DFT results

Within MACE-MPA-0 (machine-learned potential), monoclinic MoNbTa₂C₄ in C2/m, #12 (under biaxial strain of -0.75% in the (100) plane) is found to have an energy relative to the unstrained structure of 2.348 meV atom⁻¹ and an average in-plane normal stress (+ tensile, − compressive) of -4.537 GPa.
Within DFT-LDA, 1T-HfS₂ (uniaxial strain ∥ [11̄00]: -2%) is found to have a directionally averaged hole effective mass (harmonic mean) of 0.538 m_e.
Within GGA-PBE, hexagonal HgLiNa in P6̄m2, #187 is found to have a Debye characteristic temperature from elastic data of 140.6 K.
CdPbTe2 in P3m1 was studied in GGA-PBEsol, where its heat of formation equals -0.2 eV atom⁻¹.
Within GGA-PBEsol, wurtzite LiBr (uniaxial strain ∥ [11̄00]: -3%) is found to have an average lateral strain of 1.138 %.
Within MACE-MPA-0 (machine-learned potential), hexagonal NbCuNa₂O₄ in P6̄m2, #187 is found to have an average volume per atom of 14 A^3/atom.
Within GGA-PBEsol, monoclinic Ni₅Ge₃ in C2/c, #15 (uniaxial strain ∥ [001]: +2%) is found to have a longest Ni bond length in the first coordination shell of 2.823 Å and an average lateral strain of -0.613 %.
Within GGA-PBEsol, monoclinic MoWO₆ in P2₁, #4 is found to have an a of 3.900 Å, a b lattice parameter of 7.602 Å, a c lattice constant of 7.427 Å, a density of 5.667 g cm⁻³, an average nearest-neighbour interatomic distance of 1.786 Å and an interaxial angle β in the conventional cell of 90.02 degrees.
rhombohedral ZrSi₅N₈ in R3̄m, #166 was studied in GGA-PBEsol, where its static dielectric constant ε0 equals 27.
Within GGA-PBE, CuBiOTe in P4/nmm (-1.5% uniaxial strain along [001]) (remark: doubtful) is found to have a near-Fermi-level density of states (DOS, window half-width ≈ 0.2 eV) of 0.082 states/eV per atom.
K2TaVO6 in P4/mmm was studied in GGA-PBE (remark: without LO-TO splitting), where its maximum zone-center phonon frequency (no LO-TO splitting) equals 745 cm^-1.
half-Heusler BiNiY was studied in vdW-DF2 (remark: without LO-TO splitting), where its maximum zone-center phonon frequency (no LO-TO splitting) equals 158 cm^-1.